{"formula": "trigonal Ga4Al4TeSe7", "sg": "P3m1, No. 156", "xc": "LDA", "directionally averaged hole effective mass (harmonic mean) [m0]": 0.267}
{"formula": "monoclinic BaO6Br2", "sg": "C2/c, No. 15", "xc": "AM05", "remark": "doubtful", "directionally averaged hole effective mass (harmonic mean) [m0]": 3.613}
{"formula": "trigonal GaB2N2P", "sg": "P3m1, No. 156", "xc": "r2SCAN", "directionally averaged hole effective mass (harmonic mean) [m0]": 0.370}
{"formula": "GeBrF3", "sg": "Cmc21", "case": "at 3 GPa", "xc": "rVV10", "remark": "doubtful", "directionally averaged hole effective mass (harmonic mean) [m0]": 1.727}
{"formula": "Ca2Ti2S3O3", "sg": "Fmm2", "xc": "PBEsol", "remark": "doubtful", "directionally averaged hole effective mass (harmonic mean) [m0]": 0.417}
{"formula": "monoclinic C4H9NO4Se", "sg": "Pc, No. 7", "case": "at 4 GPa", "xc": "rVV10", "directionally averaged hole effective mass (harmonic mean) [m0]": 1.433}
{"formula": "tetragonal Na2H4InO4Cl", "sg": "P4/nmm, No. 129", "xc": "GAM", "remark": "doubtful", "directionally averaged hole effective mass (harmonic mean) [m0]": 5.722}
{"formula": "orthorhombic GaAl4AsSb4", "sg": "Imm2, No. 44", "xc": "mBJ", "directionally averaged hole effective mass (harmonic mean) [m0]": 0.225}
{"formula": "trigonal KAg2TlSe2", "sg": "P-3m1, No. 164", "xc": "r2SCAN", "directionally averaged hole effective mass (harmonic mean) [m0]": 0.527, "Voigt–Reuss–Hill shear modulus [GPa]": 16.60, "Young's modulus (Voigt–Reuss–Hill average) [GPa]": 42.95, "stiffness matrix element C11 [GPa]": 79.71, "stiffness matrix element C12 [GPa]": 42.19}
{"formula": "triclinic Y2SnTe4", "sg": "P1, No. 1", "case": "P1 site ordering", "xc": "WC", "directionally averaged hole effective mass (harmonic mean) [m0]": 0.799}
{"formula": "rhombohedral MgAl2Se4", "sg": "R-3m, No. 166", "xc": "r2SCAN+D3(BJ)", "directionally averaged hole effective mass (harmonic mean) [m0]": 0.795}
{"formula": "orthorhombic Ta3V3N10", "sg": "Amm2, No. 38", "case": "biaxially strained by -0.5% in the (001) plane", "xc": "TM", "directionally averaged hole effective mass (harmonic mean) [m0]": 0.400}